{"formula": "In2SSe2", "sg": "P-6m2", "xc": "MACE-MPA-0 (machine-learned potential)", "lowest zone-center optical phonon frequency (negative if imaginary) [cm⁻¹]": -121.7}
{"formula": "ZnSnSSe", "sg": "P-6m2", "xc": "rev-vdW-DF2", "calculated minimum vertical band gap [eV]": 0.945}
{"formula": "SiGe9", "sg": "Imm2", "xc": "r²SCAN", "mass per unit volume [g/cc]": 5.028, "avg. NN distance r_NN [Å]": 2.434, "a-axis length [Å]": 3.995, "unit-cell parameter b [Å]": 19.97, "unit cell dimension c [Å]": 5.646, "average distance from the Si site to its 4 nearest neighbors [Å]": 2.411}
{"formula": "GeSi3O8", "sg": "Pmmm", "case": "under an applied pressure of 15 GPa", "xc": "GGA-PBE", "calculated bandgap energy [eV]": 4.64}